According to r2SCAN meta-GGA, lanthanum niobate [#115] has a harmonic mean of the directional hole effective masses of 5.985 m_0. At the rSCAN level, mercury zinc sulfide (HgZn5S6) [#6] shows a harmonic mean of the directional hole effective masses of 0.449 m_0. According to DFT (PBE), CsGeI2Br [#47] (+2% uniaxial strain along [100]) has a harmonic mean of the directional hole effective masses of 0.370 m_0, a strain energy of 1.170 meV/atom and a uniaxial stress σ (positive in tension) of 0.482 GPa. At the DFT-LDA level, Al4Sb3Bi [#25] shows a harmonic mean of the directional hole effective masses of 0.154 m_0. According to DFT-LDA, Hf2TiS6 [C2/m] (+2% biaxial strain in the (001) plane) has a harmonic mean of the directional hole effective masses of 0.665 m_0, a strain energy of 8.798 meV/atom and an average in-plane stress (tensile positive) of 3.489 GPa. At the DFT (PBE) level, cadmium selenate [#63] shows a harmonic mean of the directional hole effective masses of 1.675 m_0. At the DFT (PBE) level, ordered Ba0.25Sr0.25Ca0.5TiO3 [#139] (+3% biaxial strain in the (001) plane) (remark: doubtful) shows a harmonic mean of the directional hole effective masses of 1.260 m_0 and a strain energy of 21.76 meV/atom. At the DFT (PBE) level, AuBiS2 [P-6m2] shows a harmonic mean of the directional hole effective masses of 0.486 m_0. At the GFN1-xTB (tight binding) level, TiO2 [Fd-3m] (+1.2% biaxial strain in the (001) plane) (remark: doubtful) shows a harmonic mean of the directional hole effective masses of 2.286 m_0. Experimentally, unstrained TiO2 (anatase, I41/amd) has a hole mass of 0.8 m_e. According to optB88-vdW, aluminum niobate [#115] (at 2 GPa) (remark: doubtful) has a harmonic mean of the directional hole effective masses of 1.057 m_0. At the DFT (PBE) level, ordered CuGa0.5Al0.5O2 [#164] (remark: doubtful) shows a harmonic mean of the directional hole effective masses of 4.126 m_0. According to DFT (PBE), Mg2PbS2Se [#156] has a harmonic mean of the directional hole effective masses of 1.151 m_0. According to r2SCAN+D3(BJ), lanthanum bismuth aluminum oxide (LaBiAl2O6) [#132] has a harmonic mean of the directional hole effective masses of 1.022 m_0 and an energy relative to the ordered I-42m structure of 3.481 meV/atom. At the r2SCAN meta-GGA level, InB5N6 [#8] (remark: doubtful) shows a harmonic mean of the directional hole effective masses of 1.007 m_0. According to r2SCAN+SOC, ZnPbSSe [#160] has a harmonic mean of the directional hole effective masses of 0.587 m_0. At the DFT-LDA level, Cd4Mg2S3Se3 [#156] (at 8 GPa) shows a harmonic mean of the directional hole effective masses of 0.368 m_0.